HfNbSnS6 [P-31m] | HSE06+D3(BJ) | electronic density of states near the Fermi level (within about 0.4 eV) 0.283 states/eV per atom
HfNbZrS6 [R3] | DFT (LDA) | theoretical E_gap 0.00 eV
CaMnF6 [Fm-3m] | DFT-PBEsol | net magnetization 0.38 μ_B/atom
Zr4B2SbS [P-6m2] | HISS | theoretical E_gap 0.00 eV
Ag2CuPbSe4 [I-4] | SevenNet-l3i5 (machine-learned potential) | Voigt–Reuss–Hill shear modulus 8.82 GPa | Young's modulus (Voigt–Reuss–Hill average) 24.83 GPa | elastic modulus C11 52.14 GPa | elastic modulus C12 42.64 GPa | elastic modulus C13 40.93 GPa | elastic modulus C33 51.58 GPa
MoPtAl [Cmmm] | DFT-PBEsol | min. optical phonon freq. at Γ (imag. as negative) 44.94 cm^-1
TiMo2TaS8 [P-6m2] | vdW-DF3-opt1 | formation energy -1.17 eV/atom
Hf2TaC2N [Imm2] | DFT-HSE06 | electronic density of states near the Fermi level (within about 0.2 eV) 0.223 states/eV per atom
Pb2Cd5SeTe6 [R3m], with the lattice vectors of Pb2Ge5SeTe6 | BEEF-vdW | electronic density of states near the Fermi level (within about 0.4 eV) 0.295 states/eV per atom
Ni2RhAl3 [P3m1] | DFT-PBEsol | elastic modulus C33 339.6 GPa | elastic modulus C44 63.30 GPa | Poisson's ratio (Voigt–Reuss–Hill average) 0.303 | v_L (polycrystal) 6.233 km s⁻¹ | polycrystalline shear wave velocity 3.317 km s⁻¹ | Θ_D (elastic) 468.8 K
Mn2Rh3Ge [P-3m1], at 6 GPa | DFT-r2SCAN | cell volume per atom 13.4 Å^3/atom
PtS [P4_2/mmc], (001) in-plane biaxial strain of -1.5% | GFN1-xTB (tight binding) (remark: doubtful: it relaxed to a cell whose proportions differ from the given one's by over 8%) | min. optical phonon freq. at Γ (imag. as negative) 74.79 cm^-1